Simulation summary

MgScIrRh [F4̄3m] was studied in DFT (PBEsol), where its density of states within about 0.2 eV of the Fermi energy equals 0.422 states/eV per atom, its avg. Fermi velocity vF equals 7.478 10⁵ m/s, its Hill-averaged shear modulus GH equals 72.84 GPa, its Young's modulus (Voigt–Reuss–Hill average) equals 189.2 GPa, its C11 equals 236.8 GPa and its C12 equals 116.5 GPa.
Within DFT-LDA, ScNiGe [P6₃mc] is found to have a density of states within about 0.2 eV of the Fermi energy of 0.675 states/eV per atom.
Within HSEsol, Co2N [Pnnm] is found to have a density of states within about 0.2 eV of the Fermi energy of 0.393 states/eV per atom.
Within LDA+SOC, LuGa₃Al₂ [P3̄m1] is found to have a density of states within about 0.2 eV of the Fermi energy of 0.212 states/eV per atom.